PBEsol predicts that ScHfN2 [P4/mmm] has a formation energy of -2.06 eV/atom.
rev-vdW-DF2 predicts that W4Mo4SeSTe14 [P1] has a formation energy of -0.22 eV/atom.